Q: What does PBEsol on r2SCAN geometries give for Si on Ti's site (0.4 Å outside the electrode's outer plane; nearest its centre are Si at 0.0 Å, O at 1.7 Å and N at 1.8 Å) in a stack of TiN(001)/m-HfO$_2$(010)/TiN(001) (+3.7 O/nm²) (remark: atoms' shifts narrowly missed their lab check; one small model of the interface)?
A: The defect-induced initial-state Ti 2p core-level shift for one atom 2.9 Å from the defect center is -0.12 eV, the defect-induced initial-state Ti 2p core-level shift for one atom 3.1 Å from the defect center is 0.05 eV, the change in Ti 2p binding energy on introducing the defect (initial-state model, single atom, lower in value of 2 kinds of site 3.2 Å from the defect centre) is -0.04 eV, the defect-induced chemical shift of the titanium 2p binding energy (initial state, one atom, higher-valued of 2 environments at 3.2 Å from the defect centre) is 0.08 eV, the defect-induced initial-state Ti 2p core-level shift for one atom 3.3 Å from the defect center is 0.10 eV and the defect-induced initial-state O 1s core-level shift for one atom 3.3 Å from the defect center is 0.01 eV.